crystal  symmetry  functional  result
B2EuRh3  No. 191  DFT (r2SCAN)  nearest-neighbour Rh–B distance 2.18 angstrom; smallest europium–europium separation d_min 2.93 angstrom
Cd6O8Rh  No. 225  DFT (r2SCAN)  nearest-neighbour Rh–O distance 2.02 angstrom; nearest-neighbour Cd–O distance 2.33 angstrom
K2Ru(NO)(NO2)2Cl3  P21/m  DFT (r2SCAN)  nearest-neighbour N–O distance 1.14 angstrom; nearest-neighbour Ru–N distance 1.73 angstrom; nearest-neighbour Ru–Cl distance 2.33 angstrom; nearest-neighbour K–O distance 2.78 angstrom
LaAmN2  R-3m  DFT (r2SCAN)  nearest-neighbour Am–N distance 2.51 angstrom; nearest-neighbour La–N distance 2.63 angstrom